α-cristobalite SiO₂(101) with 4.9 single Si-OH groups per nm², reaction O-H* + Ir(MeCp)(chd) → O-Ir(chd)* + MeCpH (first ligand exchange; chd = 1,3-cyclohexadiene), cell cross-section 1.63 nm² parallel to the surface
functional: r²SCAN+rVV10
product-state bond length of the newly formed Ir–O bond: 1.93 Å